Calculated properties

[r²SCAN with half a core hole] In-Ga-O in the amorphous phase (In:Ga at. ratio 1:5), O atom (neighbours Ga at 1.85 Å (which has 5 O), Ga at 1.87 Å (4 O), Ga at 1.98 Å (5 O)), defect-free, quenched sample 5, 1 eV broadening, energy scale calibrated to ZnO's measured peak (remark: such values missed their lab check; a learned potential made the glass): onset of the O K-edge absorption (where the cross-section reaches 0.25 Mb) = 532.69 eV, centroid of the O K-edge absorption (over 528 to 548 eV) = 539.51 eV, peak energy of the O K-edge absorption (1st of 2 peaks) = 535.3 eV, peak energy of the O K-edge absorption (2nd of 2 peaks) = 541.2 eV
[rev-vdW-DF2] adsorbate-free Si(001)-(2x1), band of the bend of SiH bonded to B, C and two Si (the lower in wavenumber of 2 such; one mode per cell) at the reacting site after the step BH3(g) → BH2* + H* (at the two atoms of one dimer (bare Si and bare C)), 2.4 nm² cell (remark: not checked against measurements; the product may have lower forms): infrared intensity (per cell, field normal to the surface) = 0.0 km/mol
[LAK on r²SCAN geometries] amorphous mixed oxide of indium, gallium and zinc in the atomic proportions 5:1:3, In atom (bonded to 5 O; 2.54 Å from the defect) at interstitial H (charge +1; as a hydroxyl; nearest metals Ga at 2.3 Å, In at 2.5 Å, Ga at 2.8 Å, In at 2.9 Å and Zn at 3.0 Å) (remark: such values missed their lab check, which had only other elements; a learned potential made the glass; includes a lasting rearrangement of the glass): quadrupole coupling C_Q of ¹¹⁵In = 209 MHz
[PBEsol (partly with r²SCAN force constants) + T-matrix and Boltzmann transport] 4H-carborundum, interstitial As (As(i)), 4H polytype, charge +5, no free-carrier scattering, 1e20 defects/cm³ (remark: the same calculation in r2SCAN missed its lab check on dopants that give free carriers; the defect's scattering is probably a little low; from a small supercell, whose images affect the defect strongly): mean phonon-defect scattering rate (2 THz) = 0.72 ns⁻¹, mean phonon-defect scattering rate (3 THz) = 4.0 ns⁻¹, mean phonon-defect scattering rate (4 THz) = 16 ns⁻¹, mean phonon-defect scattering rate (6 THz) = 220 ns⁻¹, mean phonon-defect scattering rate (8 THz) = 250 ns⁻¹, mean phonon-defect scattering rate (12 THz) = 250 ns⁻¹